| Compound | Case | Functional | Remark | Isotropic ³¹P hyperfine coupling a [MHz] | Axial ³¹P hyperfine coupling b (A∥ = a + 2b) [MHz] |
|---|---|---|---|---|---|
| zinc-blende indium phosphide | P vacancy complexed with an In vacancy (V_P–V_In), charge -1, spin 1/2, about C3v symmetry, nucleus: P with 4 In at 2.56 Å, 6.33 Å from the atom with the most spin, mean of 3 alike | PBEsol on HSE06 geometries | this charge is never the stable one; the isotropic part lacks core polarization; in a test radical the isotropic part was over 25% off the all-electron value | 18.8 | 2.62 |